Computed values

According to MACE-MPA-0+D3(BJ) (machine-learned potential), the (010) surface of AlGaAs2 (Cm) (11.9 Å film) has a surface energy of 0.80 J/m².

According to PET-MAD-S 1.6 (machine-learned potential), the (110) surface of fcc Ir (Fm-3m) (6.8 Å film) has a surface energy of 2.88 J/m².

According to PET-OMAD-S (machine-learned potential), the (001) surface of Ta3N5 (Cmcm) (15.5 Å film) has a surface energy of 1.97 J/m².

According to DFT (LDA), a (0001)-oriented surface of La₂O₃ (#164) (film thickness 5.9 Å) has a surface energy of 0.92 J/m².